{"compound": "the reaction CH2CH* + O* → C2H2* + OH* on Ru(10-11)", "method": "harmonic transition-state theory on r²SCAN+rVV10//rev-vdW-DF2", "remark": "the same calculation in rev-vdW-DF2 missed its lab check on barriers", "log10 of the forward rate constant in s⁻¹ (200 °C, per site at unit coverages)": 4.2, "log10 of the forward rate constant in s⁻¹ (300 °C, per site at unit coverages)": 5.8, "log10 of the forward rate constant in s⁻¹ (400 °C, per site at unit coverages)": 6.9, "log10 of the backward rate constant in s⁻¹ (300 °C, per site at unit coverages)": 4.0}
{"compound": "*CH₂CH → *CH₂C + *H over Ir(211)", "method": "harmonic transition-state theory on rev-vdW-DF2", "remark": "this method missed its lab check on barriers", "log10 of the forward rate constant in s⁻¹ (200 °C)": 8.1, "log10 of the forward rate constant in s⁻¹ (300 °C)": 9.0, "log10 of the forward rate constant in s⁻¹ (400 °C)": 9.6, "log10 of the backward rate constant in s⁻¹ (300 °C, per site at unit coverages)": 6.7}
{"compound": "splitting of SiH₂N(CH₃)₂* into co-products N(CH₃)₂* and SiH₂* on the (111) face of molybdenum", "method": "harmonic transition-state theory on optB88-vdW//rev-vdW-DF2", "remark": "the same calculation in rev-vdW-DF2 missed its lab check on barriers", "log10 of the forward rate constant in s⁻¹ (200 °C)": 7.8, "log10 of the forward rate constant in s⁻¹ (300 °C)": 8.9, "log10 of the forward rate constant in s⁻¹ (400 °C)": 9.6, "log10 of the backward rate constant in s⁻¹ (300 °C, per site at unit coverages)": 7.0}
{"compound": "bond cleavage in Mo(NH)(OH)Cl₂* yielding Mo(NH)(OH)Cl* and Cl* on the Mo/N-terminated (001) facet of β-phase Mo₂N", "method": "harmonic transition-state theory on rev-vdW-DF2", "remark": "this method missed its lab check on barriers; the program warned about an electronic state", "log10 of the forward rate constant in s⁻¹ (200 °C)": 5.6, "log10 of the forward rate constant in s⁻¹ (300 °C)": 6.9, "log10 of the forward rate constant in s⁻¹ (400 °C)": 7.9, "log10 of the backward rate constant in s⁻¹ (300 °C, per site at unit coverages)": 7.7}
{"compound": "NiSi(010) surface step CH₃CHCHC(ad) → CH₃CCHC(ad) + H(ad) (Ni/Si-terminated, cell edges b < a < c)", "method": "harmonic transition-state theory on optB88-vdW//rev-vdW-DF2", "remark": "the same calculation in rev-vdW-DF2 missed its lab check on barriers", "log10 of the forward rate constant in s⁻¹ (200 °C)": 0.0, "log10 of the forward rate constant in s⁻¹ (300 °C)": 2.3, "log10 of the forward rate constant in s⁻¹ (400 °C)": 3.9, "log10 of the backward rate constant in s⁻¹ (300 °C, per site at unit coverages)": 2.4}
{"compound": "reaction RhCp(CO)2* + O* → Rh(CO)2* + cyclo[CH(O)CHCHCHCH]* on Rh(111)", "method": "harmonic transition-state theory on r²SCAN+rVV10//rev-vdW-DF2", "remark": "the same calculation in rev-vdW-DF2 missed its lab check on barriers; only an estimate, as no saddle converged; the slab's lower magnetic state isn't used", "log10 of the forward rate constant in s⁻¹ (200 °C, per site at unit coverages)": -6.8, "log10 of the forward rate constant in s⁻¹ (300 °C, per site at unit coverages)": -3.5, "log10 of the forward rate constant in s⁻¹ (400 °C, per site at unit coverages)": -1.1, "log10 of the backward rate constant in s⁻¹ (300 °C, per site at unit coverages)": -1.8}
{"compound": "reaction Al(N(CH3)2)2(EtCp)* → Al(N(CH3)2)(EtCp)* + N(CH3)2* on Al/Ir-terminated IrAl(110)", "method": "harmonic transition-state theory on RPBE//rev-vdW-DF2", "log10 of the forward rate constant in s⁻¹ (200 °C)": 2.2, "log10 of the forward rate constant in s⁻¹ (300 °C)": 4.2, "log10 of the forward rate constant in s⁻¹ (400 °C)": 5.5, "log10 of the backward rate constant in s⁻¹ (300 °C, per site at unit coverages)": 1.3, "log10 of the reaction probability per collision from the gas (300 °C)": -9.0}
{"compound": "N,N'-dimethylacetamidinate detachment step Al(N(CH₃)₂)2(Me-amd)(ad) → Al(N(CH₃)₂)2(ad) + Me-amd(ad) on the Al/Ni-terminated (110) facet of NiAl", "system": "Me-amd: N,N'-dimethylacetamidinate", "method": "harmonic transition-state theory on r²SCAN+rVV10//rev-vdW-DF2", "remark": "the same calculation in rev-vdW-DF2 missed its lab check on barriers; the saddle is mainly another motion than the bond's breaking", "log10 of the forward rate constant in s⁻¹ (200 °C)": 8.5, "log10 of the forward rate constant in s⁻¹ (300 °C)": 9.5, "log10 of the forward rate constant in s⁻¹ (400 °C)": 10.1, "log10 of the backward rate constant in s⁻¹ (300 °C, per site at unit coverages)": 7.9, "log10 of the reaction probability per collision from the gas (300 °C)": 0.0}
{"compound": "reaction Al(iPr-amd)(CH3)* → Al(iPr-amd)* + CH3* on Al-terminated θ-CuAl2(001)", "system": "iPr-amd: N,N'-diisopropylacetamidinate", "method": "harmonic transition-state theory on RPBE//rev-vdW-DF2", "log10 of the forward rate constant in s⁻¹ (200 °C)": 13.0, "log10 of the forward rate constant in s⁻¹ (300 °C)": 13.1, "log10 of the forward rate constant in s⁻¹ (400 °C)": 13.1, "log10 of the backward rate constant in s⁻¹ (300 °C, per site at unit coverages)": 12.1}
{"compound": "*CH₃N(CH)CH₃ → *CH₃N(C)CH₃ + *H over Cu(111)", "method": "harmonic transition-state theory on r²SCAN+rVV10//rev-vdW-DF2", "remark": "the same calculation in rev-vdW-DF2 missed its lab check on barriers", "log10 of the forward rate constant in s⁻¹ (200 °C)": 8.2, "log10 of the forward rate constant in s⁻¹ (300 °C)": 9.0, "log10 of the forward rate constant in s⁻¹ (400 °C)": 9.6, "log10 of the backward rate constant in s⁻¹ (300 °C, per site at unit coverages)": 6.6}
{"compound": "elementary step SiBr₂I* + * → SiBrI* + Br* on NbSi₂(10-12) with Si termination", "method": "harmonic transition-state theory on RPBE//rev-vdW-DF2", "log10 of the forward rate constant in s⁻¹ (200 °C)": 9.4, "log10 of the forward rate constant in s⁻¹ (300 °C)": 10.0, "log10 of the forward rate constant in s⁻¹ (400 °C)": 10.3, "log10 of the backward rate constant in s⁻¹ (300 °C, per site at unit coverages)": 6.9}
{"compound": "SiCl₃CH₃* dissociation into SiCl₂CH₃* and Cl* on the Si-terminated C49-TiSi₂(021) surface (a < c < b)", "method": "harmonic transition-state theory on RPBE//rev-vdW-DF2", "remark": "the reactant is unbound in this method, so this means little", "log10 of the forward rate constant in s⁻¹ (200 °C)": -1.7, "log10 of the forward rate constant in s⁻¹ (300 °C)": 0.7, "log10 of the forward rate constant in s⁻¹ (400 °C)": 2.4}
{"compound": "surface reaction IrCl(CO)₃* → Ir(CO)₃* + Cl* on the Si-terminated IrSi(011) surface (axes b < a < c)", "method": "harmonic transition-state theory on optB88-vdW//rev-vdW-DF2", "remark": "the same calculation in rev-vdW-DF2 missed its lab check on barriers; it probably has a faster way to split", "log10 of the forward rate constant in s⁻¹ (200 °C)": 6.7, "log10 of the forward rate constant in s⁻¹ (300 °C)": 7.5, "log10 of the forward rate constant in s⁻¹ (400 °C)": 8.0, "log10 of the backward rate constant in s⁻¹ (300 °C, per site at unit coverages)": 2.3, "log10 of the reaction probability per collision from the gas (300 °C)": 0.0}
{"compound": "the reaction RuCl(CO)* → RuCl* + CO* on Al-terminated RuAl(100)", "method": "harmonic transition-state theory on rev-vdW-DF2", "remark": "this method missed its lab check on barriers", "log10 of the forward rate constant in s⁻¹ (200 °C)": -4.2, "log10 of the forward rate constant in s⁻¹ (300 °C)": -1.3, "log10 of the forward rate constant in s⁻¹ (400 °C)": 0.8, "log10 of the backward rate constant in s⁻¹ (300 °C, per site at unit coverages)": 8.8}
{"compound": "the reaction Mo(cyclo[CCHCHCHCHCH])* → Mo* + cyclo[CCHCHCHCHCH]* on Si-terminated tetragonal MoSi2(112)", "method": "harmonic transition-state theory on optB88-vdW//rev-vdW-DF2", "remark": "the same calculation in rev-vdW-DF2 missed its lab check on barriers; DFT didn't follow the whole path", "log10 of the forward rate constant in s⁻¹ (200 °C)": -3.4, "log10 of the forward rate constant in s⁻¹ (300 °C)": -0.4, "log10 of the forward rate constant in s⁻¹ (400 °C)": 1.7, "log10 of the backward rate constant in s⁻¹ (300 °C, per site at unit coverages)": 9.8}
{"compound": "acac* → CH₃C(O)CC(CH₃)O* + H* on Al/Rh-terminated RhAl(110)", "system": "acac: acetylacetonate", "method": "harmonic transition-state theory on r²SCAN+rVV10//rev-vdW-DF2", "remark": "the same calculation in rev-vdW-DF2 missed its lab check on barriers", "log10 of the forward rate constant in s⁻¹ (200 °C)": 9.7, "log10 of the forward rate constant in s⁻¹ (300 °C)": 10.4, "log10 of the forward rate constant in s⁻¹ (400 °C)": 11.0, "log10 of the backward rate constant in s⁻¹ (300 °C, per site at unit coverages)": 6.5}
{"compound": "*AlCl₂ → *AlCl + *Cl over Co(0001)", "method": "harmonic transition-state theory on RPBE//rev-vdW-DF2", "log10 of the forward rate constant in s⁻¹ (200 °C)": 11.4, "log10 of the forward rate constant in s⁻¹ (300 °C)": 11.6, "log10 of the forward rate constant in s⁻¹ (400 °C)": 11.7, "log10 of the backward rate constant in s⁻¹ (300 °C, per site at unit coverages)": 10.2}
{"compound": "surface reaction CH₃CH(CH₂)CH₃* → CH₃CH(CH)CH₃* + H* on the Al-terminated γ-TiAl(110) surface", "method": "harmonic transition-state theory on r²SCAN+rVV10//rev-vdW-DF2", "remark": "the same calculation in rev-vdW-DF2 missed its lab check on barriers; the slab's lower magnetic state isn't used", "log10 of the forward rate constant in s⁻¹ (200 °C)": 6.4, "log10 of the forward rate constant in s⁻¹ (300 °C)": 7.4, "log10 of the forward rate constant in s⁻¹ (400 °C)": 8.1, "log10 of the backward rate constant in s⁻¹ (300 °C, per site at unit coverages)": 1.7}
{"compound": "TaN(10-11) surface reaction Ta(NH)Br₃* → Ta(NH)Br₂* + Br* (ε phase, N-terminated slab)", "method": "harmonic transition-state theory on optB88-vdW//rev-vdW-DF2", "remark": "the same calculation in rev-vdW-DF2 missed its lab check on barriers", "log10 of the forward rate constant in s⁻¹ (200 °C)": 11.5, "log10 of the forward rate constant in s⁻¹ (300 °C)": 11.6, "log10 of the forward rate constant in s⁻¹ (400 °C)": 11.7, "log10 of the backward rate constant in s⁻¹ (300 °C, per site at unit coverages)": 1.1}
{"compound": "CH₃NH(a) → CH₃(a) + NH(a) at the Si-terminated CoSi₂(111) surface", "method": "harmonic transition-state theory on rev-vdW-DF2", "remark": "this method missed its lab check on barriers", "log10 of the forward rate constant in s⁻¹ (200 °C)": -10.9, "log10 of the forward rate constant in s⁻¹ (300 °C)": -6.5, "log10 of the forward rate constant in s⁻¹ (400 °C)": -3.4, "log10 of the backward rate constant in s⁻¹ (300 °C, per site at unit coverages)": -4.1}
{"compound": "surface reaction Al(CH₃)₃(ads) + TiBr₄(ads) → Al(CH₃)₃Br(ads) + TiBr₃(ads) on Al-terminated Al₃Ti(110)", "method": "harmonic transition-state theory on RPBE//rev-vdW-DF2", "remark": "the program warned about an electronic state", "log10 of the forward rate constant in s⁻¹ (200 °C, per site at unit coverages)": 1.3, "log10 of the forward rate constant in s⁻¹ (300 °C, per site at unit coverages)": 3.4, "log10 of the forward rate constant in s⁻¹ (400 °C, per site at unit coverages)": 4.8, "log10 of the backward rate constant in s⁻¹ (300 °C, per site at unit coverages)": 2.3}
{"compound": "decomposition of adsorbed SiBr₂Cl₂ to adsorbed SiBr₂Cl and adsorbed Cl on silicon-terminated TiSi(210) (indexed with b < c < a)", "method": "harmonic transition-state theory on r²SCAN+rVV10//rev-vdW-DF2", "remark": "the same calculation in rev-vdW-DF2 missed its lab check on barriers; only an estimate, as no saddle converged", "log10 of the forward rate constant in s⁻¹ (200 °C)": 8.2, "log10 of the forward rate constant in s⁻¹ (300 °C)": 8.9, "log10 of the forward rate constant in s⁻¹ (400 °C)": 9.4, "log10 of the backward rate constant in s⁻¹ (300 °C, per site at unit coverages)": -6.8, "log10 of the reaction probability per collision from the gas (300 °C)": -2.2}